TM run on As2Sb2S3Se3 (R3m) finished: electron effective mass m* = 0.26 m0
PET-MAD-S 1.6 (machine-learned potential) run on ZnSiN₂ (I4̄2d) finished: wavenumber of the lowest-lying optical phonon at the Brillouin zone centre (negative if imaginary) = 186.9 1/cm
hybrid DFT (HSE06) run on CaMg₂PAs (P3m1) finished: volume = 22.4 Å³/atom
DFT (r2SCAN) run on Hf₂Si (I4/mcm), +1% [110] uniaxial strain finished: length of lattice vector a = 6.584 Å, c-axis lattice parameter = 5.159 Å, crystallographic density Dx = 11.44 g/cm^3, average nearest-neighbor distance = 2.727 Å, minimum distance from Si to its nearest neighbors = 2.580 Å, maximum distance from Si to its first-shell neighbors = 2.808 Å [observed: unstrained Hf2Si (Al2Cu type, I4/mcm): density = 11.49 g/cm³; unstrained Hf2Si (tetragonal, I4/mcm): a = 6.48, c = 5.21 Å]